Computed values

## monoclinic ScInZnSe3 (P2_1/m), (100)-oriented surface, 14.6 Å slab
r2SCAN meta-GGA results
surface energy: 0.31 J/m²

## hexagonal TiNbSi (P-62m), (10-10)-oriented surface, 5.9 Å slab
mBEEF results
remark: doubtful: it includes the strain energy of another functional's geometry
surface energy: 2.55 J/m²